First-principles data

Formula  Space group  Functional  Optical dielectric constant ε$_{∞}$ calculated with HSE06  observed
RhPS  P2$_{1}$3, #198  HSE06, on the structure from r²SCAN+rVV10  13.77  -
AlSnF$_{5}$  P2$_{1}$/c, #14  HSE06, on the structure from r²SCAN  2.50  -
Cs2Sc(HPO3)2Cl  P-3m1  HSE06, on the structure from r²SCAN  2.56  -
molybdenum trioxide-II  P2$_{1}$/m, #11  HSE06, on the structure from r²SCAN+rVV10  4.68  MoO3 (Pnma): electronic permittivity 5.31
NaAl(CN$_{2}$)$_{2}$  Pnma, #62  HSE06, on the structure from r²SCAN+rVV10  2.74  -
SnGeTe$_{2}$  Pmc2$_{1}$, #26  HSE06, on the structure from r²SCAN+rVV10  17.83  -
MnTaTe  F$\bar{4}$3m, #216  HSE06, on the structure from r²SCAN+rVV10  20.54  -
LiZnGeTaN4  I-4  HSE06, on the structure from r²SCAN  5.41  -
TiGeO4  Cmmm  HSE06, on the structure from r²SCAN  4.88  -
RbAsP$_{2}$O$_{7}$  P$\bar{1}$, #2  HSE06, on the structure from r²SCAN  2.44  -
La$_{3}$SnO$_{6}$  R$\bar{3}$, #148  HSE06, on the structure from r²SCAN  4.03  -
germanium telluride  P6$_{3}$mc, #186  HSE06, on the structure from r²SCAN+rVV10  15.86  GeTe (R3m): electronic permittivity 37 (crystalline, degenerate p-type)
polonium dioxide  Pbca, #61  HSE06, on the structure from r²SCAN  5.88  -